- a free-standing (0001) film of 6 cation layers cut from hexagonal (P-3m1) La2O3, indexed on a 3.9 × 3.9 × 6.1 Å cell, 2×2 cell, bare, doped with 1 Hf for La and 1 N for O per 53 Å² cell, dopants in the second cation layer: r2SCAN+rVV10 (remark: not checked against measurements) solution energy (taking up monoclinic HfO2 and NH3 and giving off hexagonal La2O3 and H2O) 3.523 eV per Hf, change in vacuum-level offset upon doping (face nearer the dopants minus far face) 0.15 eV